DFT results

Crystal, Space group, Theory, Remark, Energy of mixing from CsSnI3 and RbSnI3 in the Pm-3m structure [meV/atom]
Cs2RbSn3I9, P-3m1, DFT (PBE), doubtful: the cell and its end members may not have kept one structure, -0.006